DFT results

CoNiSb2 (P4mm) was studied in DFT (PBE), where its density equals 8.663 g/cm³, its mean distance to the nearest neighbour equals 2.550 Å, its lattice constant a equals 3.651 Å, its lattice constant c equals 5.193 Å and its mean distance from the Sb site to its 6 nearest neighbours equals 2.633 Å.

CuCs2F6 (No. 225) ((001) in-plane biaxial strain of -4.5%) was studied in DFT (PBEsol), where its density equals 4.366 g/cm³ and its mean distance to the nearest neighbour equals 2.099 Å.